Calculated properties

- PbSnTe2 (R-3m), (11-20) face, 9.0 Å thin film: DFT-HSE06 conduction band minimum below the vacuum level 3.73 eV
- BaVAsO6 (P312), (11-20) face, 10.0 Å thin film: DFT-PBEsol conduction band minimum below the vacuum level 5.15 eV
- CsCaBr3 (Cmcm), (100) face, 4.3 Å thin film: DFT-r2SCAN conduction band minimum below the vacuum level 2.25 eV
- PtSSe (P-3m1), sheet, 2 layers: optB88-vdW conduction band minimum below the vacuum level 5.04 eV
- Mo2STe3, sheet: DFT-HSE06 (remark: doubtful) conduction band minimum below the vacuum level 4.09 eV
- SnS (P4/nmm), (110) surface, 8.8 Å film: DFT-r2SCAN conduction band minimum below the vacuum level 3.88 eV [experimental value: SnS (Pnma): electron affinity = 3.65 eV (single crystal, 300 K, XPS and IPES)]
- Ba2AuCuAs2 (P-6m2), (11-20) surface, 11.0 Å film: vdW-DF-C09 conduction band minimum below the vacuum level 2.96 eV
- Ga2STe2 (Imm2), (100) face, 6.2 Å thin film: DFT-PBEsol conduction band minimum below the vacuum level 4.27 eV
- ordered Mg0.5Hg0.5S (Pna2_1), (010) face, 12.2 Å thin film: HSE12s conduction band minimum below the vacuum level 3.97 eV
- Cd2ZnSe3 (P31m), (10-10) face, 6.3 Å thin film: DFT-r2SCAN conduction band minimum below the vacuum level 3.81 eV
- MgPdF6 (R-3), (10-10) surface, 4.3 Å film: HISS conduction band minimum below the vacuum level 8.05 eV
- RbKBi2O4 (C2), (100) face, 13.1 Å thin film: DFT-HSE06 conduction band minimum below the vacuum level 2.44 eV
- NdZnAsO (P4/nmm), (100) face, 4.0 Å thin film: EV93 conduction band minimum below the vacuum level 3.75 eV
- Cd2ZnTe3 (Cc), (010) face, 6.7 Å thin film: DFT-PBEsol conduction band minimum below the vacuum level 3.72 eV
- GaAl3P2As2 (P3m1), (11-20) face, 7.9 Å thin film: DFT-PBEsol conduction band minimum below the vacuum level 3.94 eV
- InAl2P2As (P6_3mc), (10-10) face, 3.5 Å thin film: MGGAC conduction band minimum below the vacuum level 2.90 eV